Calculated properties

At the PET-OMAD-S (machine-learned potential) level, MgPb₂S₃ in Pmn2₁ shows a bulk modulus B of 41 GPa.

At the RPBE level, NbO₈Ti₂W in P2/m (under biaxial strain of +2% in the (010) plane) shows a computed bandgap energy of 0.00 eV.

According to LDA, C₂Ge₃Si in P3m1 (under an applied pressure of 1 GPa) has a density of states within about 0.2 eV of the Fermi energy of 0.286 states/eV per atom.

According to PBE+D3(BJ), InGa3Se4 in P3m1 has a length of lattice vector a of 3.832 Å, a lattice parameter c of 16.07 Å, a theoretical density of 5.198 g cm⁻³ and an average nearest-neighbour interatomic distance of 2.513 Å.

According to PBEsol, Ge₃Ti₅ in P6₃/mcm has a theoretical density of 6.051 g cm⁻³, an average nearest-neighbour interatomic distance of 2.569 Å, a length of lattice vector a of 7.500 Å, a lattice parameter c of 5.151 Å and an average distance from the Ti site to its first coordination shell of 2.913 Å. Measurements on Ge3Ti5 (P63/mcm) find a = 7.537, c = 5.223 Å (Mn5Si3 type, X-ray diffraction).

At the MACE-MPA-0 (machine-learned potential) level, Au₄Ga₃In₅ in P-43m shows a bulk modulus B of 57 GPa.

According to PBEsol, O₄SiZr in Cmmm (under an applied pressure of 3 GPa) has a computed bandgap energy of 1.46 eV. Measurements on O4SiZr (body-centred tetragonal, I41/amd) at ambient pressure find a band gap of 6.5 eV (approximate).

At the GFN1-xTB (tight binding) level, SiGe in P63/mmc shows a density of states within about 0.2 eV of the Fermi energy of 0.492 states/eV per atom, an average Fermi velocity of 6.308 10⁵ m/s and a total energy with respect to the Cm structure of 381.8 meV atom⁻¹.

According to r2SCAN, AsB₂N in R3m (in the B₂NP lattice) has a density of states within about 0.2 eV of the Fermi energy of 0.062 states/eV per atom.

According to rev-vdW-DF2, MoReTe₄ in P-6m2 has a theoretical density of 8.587 g cm⁻³, an average nearest-neighbour interatomic distance of 2.718 Å, a length of lattice vector a of 3.593 Å, a lattice parameter c of 13.71 Å and a mean distance between the rhenium site and the 6 closest atoms of 2.694 Å.

At the PBE level, PtNi3Al4 in Pm (+3% uniaxial strain along [010], other dimensions held) shows a computed bandgap energy of 0.00 eV.

According to MACE-MPA-0 (machine-learned potential), O₆TeY₂ in R-3 (remark: without LO-TO splitting) has a maximum zone-center phonon frequency (no LO-TO splitting) of 741 cm⁻¹.